PBE predicts that C3 Nb4 Zr2 (C2/m, No. 12) has a density of states within about 0.2 eV of the Fermi level of 0.670 states/eV per atom.

PBE predicts that C1 Ta1 Ti1 (P3m1, No. 156) has a volume of 14 Å³ per atom.

LDA predicts that tungstia (WO₃) (P4/nmm, No. 129) has an elastic Debye temperature of 536.0 K. In the lab, WO3 (phase not stated) shows a Debye temperature of 380 K (1 to 55 K, calorimetric, heat capacity).

PET-MAD-S 1.6+D3(BJ) (machine-learned potential) predicts that ordered GaSe₀.₅S₀.₅ (P6̄m2, No. 187) has a formation energy of -0.8 eV per atom.

PET-MAD-S 1.6 (machine-learned potential) predicts that LaAl2Ge2 (P-3m1) (+1.5% biaxial strain in the (0001) plane) has a lowest optical phonon at the zone centre (negative if imaginary) of 94.38 cm⁻¹.

PBE gives a two-dimensional crystal of Bi1 S1 Sb1 Te2 (+3% biaxial strain in its plane) (remark: doubtful) an electron affinity of 4.8 eV.

PBEsol gives LiC6 (P6/mmm) (-3% biaxial strain in the (0001) plane) a lattice constant a of 4.180 Å, a lattice constant c of 3.667 Å, a density of 2.364 g/cm³, a mean distance to the nearest neighbour of 1.521 Å, a shortest distance from Li to its first shell of neighbours of 2.304 Å and a longest distance from Li to its first shell of neighbours of 2.304 Å. Measurements on unstrained LiC6 (first-stage graphite intercalation compound, P6/mmm) find a = 4.305, c = 3.706 Å.

WC predicts that Bi1 Cu1 Pd1 Sn1 (Pmm2, No. 25) (on the lattice of AuCuSnBi) has a calculated band gap of 0.0 eV.

PBEsol gives a two-dimensional crystal of plumbous chloride (PbCl₂) a mean distance to the nearest neighbour of 2.893 Å, a height between the outermost atoms of 2.989 Å, a lattice constant a of 4.290 Å and a mean distance from the Cl site to its 3 nearest neighbours of 2.893 Å.

PBEsol gives O8 Ta3 V1 (Immm, No. 71) (at 20 GPa) a volume of 11 Å³ per atom.

LDA predicts that Hf2 N4 Ru1 Ti1 (Pmmm, No. 47) has a volume of 10 Å³ per atom.

PBEsol gives N2 V1 Zr1 (P4/mmm, No. 123) a lattice constant a of 3.083 Å, a lattice constant c of 4.363 Å, a density of 6.816 g/cm³, a mean distance to the nearest neighbour of 2.180 Å, a shortest distance from V to its first shell of neighbours of 2.180 Å and a longest distance from V to its first shell of neighbours of 2.181 Å.

PBE predicts that ordered Sn₀.₁₂₅Si₀.₃₇₅Ge₀.₅ (P3m1, No. 156) (+3.6% biaxial strain in the (0001) plane, other dimensions held) has a mean distance to the nearest neighbour of 2.505 Å, a shortest distance from Sn to its first shell of neighbours of 2.635 Å and a longest distance from Sn to its first shell of neighbours of 2.710 Å.

GLLB-SC gives hafnium(IV) silicate (HfSiO₄) (Cmmm, No. 65) (at 6 GPa) an electron effective mass of 0.62 electron masses.

PBEsol gives In2AlN2P (Pm) a formation energy of -0.2 eV per atom.

PBEsol gives Ga5Al3P4As4 (Cm) a volume of 21 Å³ per atom.

PET-OMAD-S (machine-learned potential) gives ordered Ge₁.₅Si₁.₅N₄ (R3, No. 146) (+0.5% uniaxial strain along [0001]) a volume of 10 Å³ per atom.

PET-OMat-S (machine-learned potential) gives Fe3 In1 O6 (R3, No. 146) (-1.5% biaxial strain in the (0001) plane) a volume of 11 Å³ per atom.

SevenNet-l3i5 (machine-learned potential) gives Cd1 Mn2 Ni4 Si1 (R3̄m, No. 166) a volume of 13 Å³ per atom.

PBE gives a two-dimensional crystal of Se1 Te1 W1 (-0.5% uniaxial strain along a shortest lattice vector) an ionization energy of 4.8 eV.

r2SCAN gives C1 Nb2 P2 Ta1 (Cm, No. 8) a density of states within about 0.2 eV of the Fermi level of 0.599 states/eV per atom.

PBE gives O5 Ti1 W1 (Amm2, No. 38) (+2.4% biaxial strain in the (001) plane) (remark: doubtful: the average over energy may be far from the value at the Fermi level itself, and can even change the other way) a density of states within about 0.2 eV of the Fermi level of 0.084 states/eV per atom.

PBEsol gives ordered Sn₀.₅Si₀.₅O₂ (Cmmm, No. 65) (+1.6% uniaxial strain along [100], other dimensions held) an energy relative to the unstrained cell of 3.678 meV/atom and a uniaxial stress, positive in tension of 7.838 GPa.

PBEsol gives Ag1 Zn1 (Pm3̄m, No. 221) (on the lattice of MnZn) a mean distance to the nearest neighbour of 2.547 Å and a mean distance from the Ag site to its 8 nearest neighbours of 2.547 Å.